DFT results

## a-SiO<sub>2</sub> with an OH site density of 4.1 sites/nm², reaction O-[C5H15N2Si]* + Ru(EtCp)2 → O-Ru(EtCp)* + [C5H15N2Si]EtCp (Ru(EtCp)2 = bis(ethylcyclopentadienyl)ruthenium) at a full inhibitor layer of tris(dimethylamino)(methyl)silane (bound by SiMe(NMe2)3 + H* → SiC5H15N2* + C2H7N; 1.4 per nm²), less one molecule per cell,, 10 Pa gas pressure, 1.45 nm² cell
transition-state theory on optB88-vdW//r2SCAN+rVV10 results
remark: not checked against measurements; from a constrained structure, not a true saddle; one patch of a glass that a learned potential made; the final products' energy is unknown; the slab has a lower form; with estimated vibrations
log10 of the site-normalized net reaction rate in s⁻¹ at 150 °C, with competing channels neglected: -48.0
log10 of the site-normalized net reaction rate in s⁻¹ at 250 °C, with competing channels neglected: -37.6
log10 of the site-normalized net reaction rate in s⁻¹ at 350 °C, with competing channels neglected: -31.8

## β-Si<sub>3</sub>N<sub>4</sub>(0001) surface with OH and NH densities of 6.0 and 6.0 nm⁻², respectively, reaction O-H* + Ru(tmm)(CO)3 → O-Ru(CO)3(tmm·H)* (Ru(tmm)(CO)3 = tricarbonyl(trimethylenemethane)ruthenium) at a full inhibitor layer of bis(dimethylamino)dimethylsilane (bound by SiMe2(NMe2)2 + H* → SiC4H12N* + C2H7N; 2.0 per nm²), less one molecule per cell,, 10 Pa gas pressure, 1.50 nm² cell
transition-state theory on r2SCAN+rVV10 results
remark: not checked against measurements; the product can fall back, so it assumes a further step that takes 1 s; the slab has a lower form; with estimated vibrations
log10 of the site-normalized net reaction rate in s⁻¹ at 150 °C, with competing channels neglected: -10.2
log10 of the site-normalized net reaction rate in s⁻¹ at 250 °C, with competing channels neglected: -10.2
log10 of the site-normalized net reaction rate in s⁻¹ at 350 °C, with competing channels neglected: -10.9

## bare tungsten(110), reaction AlMe3 → AlMe2* + Me* (AlMe3 = trimethylaluminium) at a full inhibitor layer of (dimethylamino)trimethylsilane (bound by SiMe3(NMe2) → SiC5H14N* + ½ H2; 2.0 per nm²), less one molecule per cell,, 10 Pa gas pressure, 1.48 nm² cell
transition-state theory on r2SCAN+rVV10 results
remark: not checked against measurements; the product can fall back, so it assumes a further step that takes 1 s; with estimated vibrations
log10 of the site-normalized net reaction rate in s⁻¹ at 150 °C, with competing channels neglected: 4.5
log10 of the site-normalized net reaction rate in s⁻¹ at 250 °C, with competing channels neglected: 4.2
log10 of the site-normalized net reaction rate in s⁻¹ at 350 °C, with competing channels neglected: 3.7

## bare ruthenium(0001), reaction [C5H7O2]* + Ru(cymene)(chd) → [C5H7O2]Ru(cymene)* + chd (Ru(cymene)(chd) = (1,3-cyclohexadiene)(p-cymene)ruthenium) at a full inhibitor layer of acetylacetone (enol) (bound by Hacac → C5H7O2* + ½ H2; 2.5 per nm²), 10 Pa gas pressure, 1.57 nm² cell
transition-state theory on optB88-vdW//r2SCAN+rVV10 results
remark: not checked against measurements; from a constrained structure, not a true saddle; other bonds change too; the products lie above the transition state; with estimated vibrations
log10 of the site-normalized net reaction rate in s⁻¹ at 150 °C, with competing channels neglected: -23.3
log10 of the site-normalized net reaction rate in s⁻¹ at 250 °C, with competing channels neglected: -18.9
log10 of the site-normalized net reaction rate in s⁻¹ at 350 °C, with competing channels neglected: -15.9